Q: What does r2SCAN+U give for barium chromium tantalum oxide (Ba2CrTaO6) (Fm-3m) (absolute temperature 600 K)?
A: The phonon thermal conductivity (κ_ph) is 5.3 W/m·K, the monoisotopic lattice thermal conductivity is 5.3 W/m·K, the phonon thermal conductivity κ_ph in grains of size 100 nm is 3.9 W/m·K, the lattice thermal diffusivity is 1.8 mm²/s, the C_V is 2.97 MJ/(m³ K) and the specific-heat-weighted anharmonic phonon linewidth in percent of frequency is 2.7.

Task: estimate the r2SCAN+U result for La2CoMnO6 (lanthanum cobalt manganese oxide) (R-3) (absolute temperature 600 K).
Answer: phonon thermal conductivity along the a axis 1.4 W/m·K, b-direction phonon thermal conductivity k_ph 1.4 W/m·K and κ_lat (c axis) 1.5 W/m·K

Task: estimate the r2SCAN+rVV10 result for Ca2AsI (R-3m) (absolute temperature 300 K).
Answer: phonon thermal conductivity (κ_ph) 2.5 W/m·K, monoisotopic lattice thermal conductivity 2.5 W/m·K, phonon thermal conductivity κ_ph in grains of size 100 nm 2.0 W/m·K, lattice thermal diffusivity 1.9 mm²/s, C_V 1.31 MJ/(m³ K) and specific-heat-weighted anharmonic phonon linewidth in percent of frequency 2.0

Q: What does r²SCAN give for NdCrOSe2 (C2/m) (at 300 K)?
A: The phonon thermal conductivity along the a axis is 5.8 W/m·K, the b-direction phonon thermal conductivity k_ph is 8.6 W/m·K and the κ_lat (c axis) is 5.1 W/m·K.

Q: What does r²SCAN give for Ca3Al2Se6O18 (R-3c) (absolute temperature 600 K)?
A: The phonon thermal conductivity along the a axis is 1.9 W/m·K, the b-direction phonon thermal conductivity k_ph is 1.9 W/m·K and the κ_lat (c axis) is 1.5 W/m·K.

Task: estimate the r²SCAN result for La4N2S3 (Pnnm) (at 600 K).
Answer: phonon thermal conductivity (κ_ph) 1.8 W/m·K, monoisotopic lattice thermal conductivity 1.8 W/m·K, phonon thermal conductivity κ_ph in grains of size 100 nm 1.5 W/m·K, lattice thermal diffusivity 1.1 mm²/s, C_V 1.69 MJ/(m³ K) and specific-heat-weighted anharmonic phonon linewidth in percent of frequency 4.9

Task: estimate the r²SCAN result for copper platinum oxide (Cu3PtO6) (R3) (absolute temperature 600 K).
Answer: phonon thermal conductivity (κ_ph) 4.5 W/m·K, monoisotopic lattice thermal conductivity 4.5 W/m·K, phonon thermal conductivity κ_ph in grains of size 100 nm 3.5 W/m·K, lattice thermal diffusivity 1.2 mm²/s, C_V 3.87 MJ/(m³ K) and specific-heat-weighted anharmonic phonon linewidth in percent of frequency 3.8

Task: estimate the r²SCAN result for strontium zinc palladium oxide (Sr3ZnPdO6) (R-3c) (absolute temperature 300 K).
Answer: phonon thermal conductivity (κ_ph) 2.5 W/m·K, monoisotopic lattice thermal conductivity 2.5 W/m·K, phonon thermal conductivity κ_ph in grains of size 100 nm 2.1 W/m·K, lattice thermal diffusivity 0.98 mm²/s, C_V 2.56 MJ/(m³ K) and specific-heat-weighted anharmonic phonon linewidth in percent of frequency 4.5